rev-vdW-DF2//r²SCAN+rVV10 run on clean (100)-oriented TiN surface, reaction RuCp2 → C10H9Ru* + H* (by C-H scission, on the surface's metal atoms; RuCp2 = bis(cyclopentadienyl)ruthenium) at a full inhibitor layer of butanal (bound by butanal → C4H7O* + ½ H2; 5.6 per nm²), in-plane cell area 1.78 nm² (remark: not checked against measurements; from a constrained structure, not a true saddle) finished: apparent activation energy relative to the separated reactants = 5.29 eV, ETS(inhibited) − ETS(uninhibited), each at its best site = 4.45 eV
B3LYP-D4/C-PCM run on first intermediate in the aqueous cleavage of the Si-O bond of Si((CH2)3NH2)(OH)2-OSiH3 (a cluster model of a low-k film or a silane's monolayer) by water, 3 further explicit waters, in pure water, associative path; at this point: adduct finished: Si–O(leaving group) distance = 1.729 Å
harmonic transition-state theory on r²SCAN+rVV10//rev-vdW-DF2 run on the reaction CH3O* → HCHO* + H* on Ir(111) (remark: the same calculation in rev-vdW-DF2 missed its lab check on barriers) finished: decadic logarithm of the forward rate coefficient in s⁻¹ at 200 °C = 11.0, decadic logarithm of the forward rate coefficient in s⁻¹ at 300 °C = 11.3, decadic logarithm of the forward rate coefficient in s⁻¹ at 400 °C = 11.5, log10(k_rev/s⁻¹) at 300 °C, per site at unit coverages = 7.2
PBEsol ΔSCF on r²SCAN+rVV10 geometries run on bare Ru(0001), surface Ru atom (bonded to 9 Ru, and to C and Ga of the adsorbate; 0.1 Å above the adsorbate-free surface's top heavy atom; one of 3 alike) beside intact adsorbed GaEt3, coverage 0.99 per nm² (remark: its lab check passed, but had no case like this; at best metastable, as a reacted form is lower) finished: Ru 3d5/2 BE (vs. EF, one-point calibration to experiment) = 279.75 eV, EB(Ru 3d5/2) − EB(substrate Ru 3d5/2) = -0.24 eV